{"compound": "monoclinic Ge2Sn2TeSSe2", "space_group": "Cm", "method": "vdW-DF-cx", "calculated band gap [eV]": 0.2}
{"compound": "Cd2Zn2SeS3", "space_group": "C2", "system": "on the lattice of Mg2Zn2SeS3", "method": "DSH", "calculated band gap [eV]": 3.0}
{"compound": "delafossite PtCoO2", "system": "+2.4% biaxial strain in the (0001) plane, other dimensions held", "method": "vdW-DF-cx", "avg. Fermi velocity vF [10⁵ m/s]": 5.425, "E_strained − E_unstrained [meV/atom]": 17.82, "mean in-plane stress (negative in compression) [GPa]": 11.44}
{"compound": "rhombohedral RbZn2BO3Cl2", "space_group": "R32", "system": "at 6 GPa", "method": "DFT-PBEsol", "remark": "without LO-TO splitting", "maximum zone-center phonon frequency (no LO-TO splitting) [1/cm]": 1278}
{"compound": "tetragonal MnCo5Sb", "space_group": "P4/mmm", "method": "PBEsol+DMFT", "largest paramagnetic-state d-shell local moment at long times [μB]": 1.001, "largest instantaneous d-shell magnetic moment [μB]": 2.276, "quasiparticle mass enhancement": 1.763}
{"compound": "cubic Fr2AgGaF6", "space_group": "Fm-3m", "system": "-0.75% biaxial strain in the (111) plane", "method": "DFT-PBEsol", "cell volume per atom [Å³/atom]": 17}
{"compound": "NbAg2Cu", "space_group": "P4/mmm", "method": "DFT-r2SCAN", "ρ [g cm⁻³]": 9.231, "⟨dNN⟩ [Å]": 2.771, "cell parameter a [Å]": 3.919, "cell length c [Å]": 4.359, "average distance from the Ag site to its 12 nearest neighbors [Å]": 2.878}
{"compound": "tetragonal Ti3Au", "space_group": "I4/mmm", "system": "on the lattice of Ti3Cu", "method": "DFT (LDA)", "remark": "doubtful", "avg. Fermi velocity vF [10⁵ m/s]": 1.905}
{"compound": "cubic Fr2TlInI6", "space_group": "Fm-3m", "system": "on the lattice of Fr2TlInBr6", "method": "DFT-r2SCAN", "total (electronic + ionic) dielectric constant": 13}
{"compound": "trigonal NbTi3Sb2P2", "space_group": "P3m1", "system": "+3% uniaxial strain along [0001]", "method": "DFT-HSE06", "cell volume per atom [Å³/atom]": 18}
{"compound": "orthorhombic CeCoSi2", "space_group": "Cmcm", "method": "rVV10", "D(E) averaged from about 0.2 eV below to about 0.2 eV above EF [states/eV per atom]": 1.338, "near-EF spin polarization [%]": -4.07, "max. atomic spin moment ms [μB]": 0.596}
{"compound": "TiB", "space_group": "Cmcm", "method": "DFT-PBEsol", "remark": "without LO-TO splitting", "maximum zone-center phonon frequency (no LO-TO splitting) [1/cm]": 762}